First-principles data

Compound  Case  Method  Remark  Log10 of the uptake rate on TiN(100) over that on SiO2 (150 °C)  Log10 of the uptake rate on TiN(100) over that on SiO2 (250 °C)  Log10 of the uptake rate on TiN(100) over that on SiO2 (350 °C)
bare TiN(100) versus amorphous SiO2 with 4.1 OH per nm²  initial uptake of RuO4 after the inhibitor butyl(dimethylamino)dimethylsilane (100 Pa; a full layer wherever it stays), precursor at 10 Pa  transition-state theory on r2SCAN+rVV10 (no better than guessing on published processes)  this method missed its lab check on sticking probabilities; first steps on ideal surfaces, not a film's selectivity; one patch of a glass that a learned potential made; the slab has a lower form; this approach missed its lab check on selectivity; uptake on SiO2 may be too high; uptake on TiN(100) may be too high  8.4  7.3  7.3